DFT results

Formula & Space group & System & Theory & Remark & Result \\
\hline
Mo(NH$_2$)(PF$_3$)* dissociation to Mo(NH)(PF$_3$)* and H* on the Mo/N termination of β-Mo$_2$N(001) & - & - & RPBE//rev-vdW-DF2 & - & forward barrier E$_a$,fwd, referenced to the adsorbed reactant 1.31 eV \\
unsupported ($\bar{1}$11) nanosheet comprising 6 cationic layers of m-ZrO$_2$ (P21/c) & - & bare, doped with 1 Ge for Zr per 44 Å² cell, dopants in the second cation layer & LDA on r2SCAN+rVV10 geometries & the same calculation in r2SCAN+rVV10 missed its lab check & segregation energy from the film's middle (negative if favorable) -0.050 eV per Ge \\
InGaZnO$_4$ with an amorphous structure & - & Ga atom (bonded to 5 O; 3.35 Å from the defect) at an O vacancy (charge +2; the missing O was bonded to 2 In and 2 Zn; nearest metals Zn at 2.1 Å, In at 2.3 Å, In at 2.4 Å, Zn at 2.6 Å and Ga at 3.2 Å) & LAK on r2SCAN geometries & such values missed their lab check; a learned potential made the glass & nuclear quadrupole coupling constant C_Q of ⁷¹Ga -15.2 MHz \\
amorphous SiO$_2$ film with W(110) top and bottom electrodes and 1.8 × 10¹⁴ cm⁻² of extra oxygen & - & O atom (bonded to 1 Si at 1.65 Å and 3 W at 2.17 to 2.25 Å; 1.4 Å outside the electrode's outer plane) in a stack & r2SCAN ΔSCF & atoms' shifts narrowly missed their lab check; one small model of the interface; the stack has a lower, rebuilt form; the shift's zero is unsure by a few tenths of an eV & core-level shift (CLS) of O 1s from its mean binding energy in amorphous SiO$_2$ between 3 and 5.5 Å from the metal -0.31 eV \\
otherwise clean InP(110) & - & reaction H* → H(g) (desorption of a radical) at a surface In atom, a neighbouring P bears nothing, 1.47 nm² cell & HSE06-D3(BJ)//r2SCAN+rVV10 & not checked against measurements & energy cost of desorption 1.23 eV \\
dissociative attachment process e + SbH$_2$(SH) → H⁻ + SbH(SH) in the gas phase & - & - & ωB97M-V//ωB97X-D3(BJ) & not checked against measurements & thermochemical threshold at 0 K 1.88 eV \\
polar o-Hf$_{0.5}$Zr$_{0.5}$O$_2$ with 6.25% of the cations replaced by Al and 1.56% of the O sites left vacant as compensation & - & +1% biaxial strain relative to the polar phase's (111) plane, lowest-energy orientation for this phase, one Hf$_{15}$Zr$_{15}$Al$_2$O$_{63}$ SQS cell & DFT-r2SCAN & not checked against measurements & energy referenced to the polar Pca21 film 0.0 meV per formula unit \\
bulk solid phase of ZnO & P63mc & etch reaction ZnO(s) + 2 HCl(g) + N2H4(g) → ZnCl2(N2H4)(g) + H2O(g) & rev-vdW-DF2//r2SCAN+rVV10 & only r2SCAN+rVV10 has a lab check's verdict & overall reaction energy, normalized per atom removed -1.05 eV \\
natively oxidised molybdenum (modelled by amorphous MoO$_3$ with 4.1 OH per square nanometre) against amorphous SiO$_2$ with 4.1 OH per square nanometre & - & initial uptake of bis(acetylacetonato)dicarbonylruthenium with no inhibitor, precursor pressure at the surface 10 Pa & transition-state theory on r2SCAN+rVV10 (no better than guessing on published processes) & this method missed its lab check on sticking probabilities; first steps on ideal surfaces, not a film's selectivity; one patch of a glass that a learned potential made; the slab has a lower form; this approach missed its lab check on selectivity; uptake on SiO2 is rough; uptake on oxidised Mo is rough & decimal log of the ratio of uptake rates on oxidized Mo and on SiO$_2$ at 250 °C 6.9; decimal log of the ratio of uptake rates on oxidized Mo and on SiO$_2$ at 350 °C 4.8 \\
RuCl adsorbed on the Al-terminated RuAl(100) surface pre-covered by 5.6 I nm⁻² & - & supercell area of 1.07 nm² & rev-vdW-DF2 & - & q$_{ads}$ (Bader) -1.43 e; work function change upon adsorption, ΔΦ 0.15 eV; highest harmonic vibrational frequency of the adsorbate 253 cm^-1 \\
adlayer of IrCp on Al/Ir-terminated IrAl(110) & - & supercell area of 1.02 nm² & rev-vdW-DF2 & - & Φ at 1.0 adsorbates per nm² 4.33 eV; q$_{Bader}$ per adsorbate (average, 1.0 nm⁻²) -0.78 e; Φ at 2.0 adsorbates per nm² 3.75 eV; q$_{Bader}$ per adsorbate (average, 2.0 nm⁻²) -0.52 e; Φ at 2.9 adsorbates per nm² 3.71 eV; q$_{Bader}$ per adsorbate (average, 2.9 nm⁻²) -0.66 e \\
silicon (Si) & Fd$\bar{3}$m, #227 & Ti on Si's site at the 30° Shockley partial, Burgers vector 1/6⟨112⟩, line along ⟨110⟩, glide plane (111), core structure: glide set, with its core atoms paired along the line, one defect per 15.4 Å of line & dielectric-dependent r2SCAN hybrid on r2SCAN geometries & the same calculation in r2SCAN missed its lab check & dislocation binding energy of the defect with charge 0, positive if attractive 0.97 eV \\
amorphous In-Ga mixed oxide with a molar In-to-Ga ratio of 1:5 & - & O atom (neighbours Ga at 1.84 Å (which has 4 O), Ga at 1.99 Å (5 O), In at 2.19 Å (5 O); H at 1.93 Å; 1.93 Å from the defect) at interstitial H (charge 0; as H on metal; nearest metals Ga at 2.1 Å, Ga at 2.2 Å, Ga at 2.9 Å, Ga at 2.9 Å and In at 3.1 Å) & LAK on r2SCAN geometries & a learned potential made the glass; the structure isn't a minimum in HSE06; this form is never the stable one in HSE06 & ¹⁷O a$_{iso}$ -80.0 MHz; oxygen-17 principal hyperfine parameter A of smallest magnitude -43.0 MHz; ¹⁷O hyperfine tensor eigenvalue of second-largest magnitude -45.0 MHz; principal ¹⁷O hyperfine coupling constant of largest magnitude -151 MHz \\
a-Si$_3$N$_4$ slab terminated by NH$_2$ (4.3 nm⁻²) and NH (4.3 nm⁻²) & - & reaction N-H* + ZrCp(NMe2)3 → N-Zr(NMe2)3* + CpH (ZrCp(NMe2)3 = (cyclopentadienyl)tris(dimethylamido)zirconium), lateral cell area 1.16 nm², under 10 Pa of gas & transition-state theory on HSE06-D3(BJ)//r2SCAN+rVV10 & r2SCAN+rVV10 missed its lab check on sticking probabilities; its edge-sharing tetrahedra may be unusually reactive; one patch of a glass that a learned potential made; the slab has a lower form; with estimated vibrations & common logarithm of the forward reaction rate coefficient (per second, from the adsorbed state) at 250 °C -3.1 \\
stack of α-In2Se3-type In2S3 (fourfold side down), α-In2Se3-type In2S3 (fourfold side up) and α-In2Se3-type In2S3 (fourfold side down) (bottom to top) in AbBcA BcAaB AbBcA stacking & - & site order: bottom to top, uppercase = anion & rev-vdW-DF2 & not checked against measurements & fixed lattice constant (a = a$_{monolayer}$) 3.891 angstrom; interlayer binding energy per interface 16.25 meV Å⁻²; electrostatic potential offset between vacuum plateaus (top minus bottom) -1437.3 mV; P_2D (out of plane, positive upward) -12.726 pC/m \\
Cl-covered Mo(110) (3.6 Cl atoms per nm² on the terrace) & - & etch step *MoCl3 + *Cl → MoCl4(g) (the Mo is an adatom, and takes Cl from the terrace), 1.12 nm² supercell & r2SCAN+rVV10 & - & ΔZPE‡ -0.02 eV \\
SiCl$_3$CH$_3$ adsorbate on IrSi(011) with Si termination, indexed with axes b < a < c & - & - & r2SCAN+rVV10//rev-vdW-DF2 & the same calculation in rev-vdW-DF2 missed its lab check & adsorption energy E$_{ads}$ (negative = bound) -0.57 eV; formation energy w.r.t. CH$_4$(g) + SiH$_4$(g) + HCl(g) + H$_2$(g) -3.06 eV \\
amorphous phase of In-Ga-Zn-O with 5:1:6 cation stoichiometry & - & Zn atom (neighbours O at 1.92, 1.94 and 1.99 Å; H at 1.79 Å; nearest metal Ga at 3.06 Å; 1.79 Å from the defect) at interstitial H (charge 0; as H on metal; nearest metals Zn at 1.7 Å, Zn at 1.8 Å, Ga at 2.9 Å, In at 3.0 Å and Zn at 3.1 Å) & HSE06 on r2SCAN geometries & a learned potential made the glass; the structure isn't a minimum in HSE06; the isotropic part lacks core polarization; this form is never the stable one in HSE06 & isotropic HFCC of ⁶⁷Zn -63.9 MHz; principal value of A(⁶⁷Zn) with the smallest magnitude -50.7 MHz; intermediate-magnitude principal component of the zinc-67 hyperfine interaction -62.0 MHz; largest-magnitude principal component of the zinc-67 hyperfine interaction -79.0 MHz \\
amorphous HfO$_2$ surface with an OH density of 6.7 nm⁻² & - & reaction Hf(NMe2)4 → HfC8H24N4(H)* (in which the surface's O-H bond parts, with what it took from the surface in brackets; Hf(NMe2)4 = tetrakis(dimethylamido)hafnium) at a full inhibitor layer of trichloro(propyl)silane (bound by Si(nPr)Cl3 + H* → SiC3H7Cl2* + HCl; 2.5 per nm²), surface cell area 1.19 nm² & rev-vdW-DF2//r2SCAN+rVV10 & not checked against measurements; one patch of a glass that a learned potential made & TS energy relative to separated reactants -0.23 eV; ΔE‡ (from the adsorbed state) 0.53 eV; change in transition-state energy on inhibition, inhibited minus uninhibited, most favourable site on each surface 1.64 eV; energy of the adsorbed products relative to the separated reactants -0.50 eV \\
polar o-Hf$_{0.5}$Zr$_{0.5}$O$_2$ with 6.25% of the cations replaced by Ti & - & (111) film, -3% biaxial strain, Hf$_{15}$Zr$_{15}$Ti$_2$O$_{64}$ SQS cell, single domain, axis 1 = long axis, axis 3 ∥ P (fluorite reference) & DFT-r2SCAN & not checked against measurements & effective thin-film piezoelectric coefficient d$_{33}$,f (substrate-clamped, along the surface normal) -3.90 pm/V \\
[Cu(NO$_3$)(H$_2$O)$_3$]⁰(aq) & - & tetrahedral, singlet, ligand bound by 1 O; ligand, in any protonation state: nitrate & ωB97M-V/SMD//B3LYP-D4 with 12 explicit outer waters & - & sum of IAO charges on the outer-shell water molecules 0.10 e \\
OSG (SiCOH) with one methyl group per three Si atoms (modeled as Si$_{30}$C$_{10}$O$_{55}$H$_{30}$) & - & reaction Si-CH3 + NH3 → Si-NH2 + CH4 of one molecule with one Si-CH3 bond, at one 1.83 Å bond picked for a low product, with the attacked Si bonded to 3 O and 1 C, and the leaving C to 3 H and 1 Si at angles of 109°, 112° and 113° to the bond, in the product & r2SCAN+rVV10 & the glass is a bond-switching model & Si(attacked)–N(molecule) distance 1.69 angstrom \\
one Sn adatom on free-standing monolayer h-BN with a four-atom hole (one N and its three neighbours) whose 6 rim atoms are replaced by O & - & where the atom settles on the sheet & r2SCAN+rVV10 & this method missed its lab check & distance from the sheet's mid-plane 2.45 angstrom \\
dissociative electron attachment to gas-phase SeO(OH) producing SeO⁻ and OH & - & - & PBE0-D3(BJ)//ωB97X-D3(BJ) & not checked against measurements & thermochemical threshold at 0 K 1.15 eV \\
zirconium diarsenide (ZrAs$_2$) & Pnma, #62 & geometry optimized at the r²SCAN level, axis convention b < a < c & LAK & - & ballistic-limit conductance per cross-sectional area, current crossing the (111) plane 0.112 ×10¹⁵ S/m² \\
polar orthorhombic HfO$_2$ doped with 6.25% Al (cation-site basis) with both compensating (1.56%) and uncompensated (1.56%) vacancies on the O sites & - & σ = 0, Hf$_{30}$Al$_2$O$_{62}$ SQS (one configuration), monodomain, direction 1 = longest axis, direction 3 = +P defined from the fluorite structure & DFT (LDA) & not checked against measurements & elastic modulus C11 388 GPa; elastic modulus C22 401 GPa; elastic modulus C33 401 GPa; elastic modulus C23 141 GPa; elastic modulus C13 128 GPa; elastic modulus C12 159 GPa \\
a-SiN:H with 20 at.% H (Si$_{44}$N$_{62}$H$_{26}$ model) & - & reaction Si-H + CH3OH → Si-OCH3 + H2 of one molecule with one Si-H bond, single site chosen for low product energy, bond length: 1.49 Å, attacked Si coordination: 1 H + 3 N, leaving H coordination: 1 Si & rev-vdW-DF2 on r2SCAN+rVV10 geometries & not checked against measurements; the glass is a bond-switching model & ΔE(free molecule + empty glass → pre-reaction complex) -0.70 eV \\
a-SiCN:H with 21 at.% H (modeled as Si$_{46}$N$_{32}$C$_{26}$H$_{28}$) & - & reaction Si-C + NH3 → Si-NH2 + H-C of one molecule with one Si-C bond, at one 1.96 Å bond picked for a low transition state, with the attacked Si bonded to 1 H and 3 C, and the leaving C to 4 Si at angles of 87°, 99° and 117° to the bond, with the molecule beside it, before it reacts & r2SCAN+rVV10 & the glass is a bond-switching model & distance between the attacked Si and the leaving C 1.95 angstrom; Si(attacked)–N(molecule) distance 3.67 angstrom; distance between the N of the molecule and the transferred H 1.02 angstrom; d(C_leaving–H_transferred) 5.95 angstrom \\
zb-Al$_{0.67}$Sc$_{0.33}$N:Ge with Ge on 18.8% of cation sites and compensating cation vacancies on 6.25% & - & no applied stress, one SQS realization with cell contents Al$_{20}$Sc$_{16}$Ge$_9$N$_{48}$ & DFT-r2SCAN & not checked against measurements & unit-cell dimension a 4.558 angstrom \\
Rh(CH$_2$CHCH$_2$)(CO)* → Rh(CH$_2$CHCH$_2$)* + CO* on Rh(111) & - & - & harmonic transition-state theory on optB88-vdW//rev-vdW-DF2 & the same calculation in rev-vdW-DF2 missed its lab check on barriers; an earlier saddle may be higher & log10 of the forward rate coefficient in s⁻¹ at 200 °C 10.5; log10 of the forward rate coefficient in s⁻¹ at 300 °C 10.9; log10 of the forward rate coefficient in s⁻¹ at 400 °C 11.1; base-10 logarithm of the per-site reverse rate constant in s⁻¹ at 300 °C and unit coverages 11.7 \\
Al(CH3CH(CH2)CH3)2(Me-amd) adsorbed on Al-terminated θ-CuAl2(001) & - & Me-amd: N,N'-dimethylacetamidinate & detailed balance with unit sticking on r2SCAN+rVV10//rev-vdW-DF2 & the same calculation in rev-vdW-DF2 missed its lab check on binding energies & log10(k$_{des}$/s⁻¹) at 200 °C 0.1; log10(k$_{des}$/s⁻¹) at 300 °C 3.9; log10(k$_{des}$/s⁻¹) at 400 °C 6.6 \\
HZO (HfZrO$_4$) & Cmmm, #65 & point defect P$_{O}$, Wyckoff site 4g with 1 Hf and 2 Zr neighbors at an average distance of 2.10 Å & DFT-HSE06 & an unsure finite-size correction; the host's gap may be too narrow; not checked against measurements & (5+/3+) CTL above the VBM 3.11 eV; (5+/3+) CTL below the CBM 2.21 eV \\